| Crystal | Space group | Case | Theory | Remark | Result |
|---|---|---|---|---|---|
| TiNbSi4 | F222, orthorhombic | zirconium on the titanium site, 25% Zr | DFT-LDA | - | mean density of states in a window of roughly ±0.4 eV centred on E_F 0.270 states/eV per atom |
| Sb4Se3Te3 | C2/m | (010) surface, 8.3 Å film | GGA-PBE | - | average nearest-neighbor distance 2.690 Å; height difference between the highest and lowest nuclei in the film 9.176 Å; separation of the closest pair of atoms 2.582 Å |
| Ba5SrO6 | C2/m, monoclinic | neutral barium-site vacancy (site 1 of 3), 24-atom cell | GGA-PBEsol | - | total magnetization of the cell 2 Bohr magnetons; highest spin magnetic moment among all atomic sites 0.212 Bohr magnetons |
| TaNbV2O10 | Pm, monoclinic | - | AM05 | doubtful: it includes the strain energy of another functional's geometry | Ta3NbO10–NbV3O10 mixing energy (Pm endmembers as reference) 14.80 meV per atom |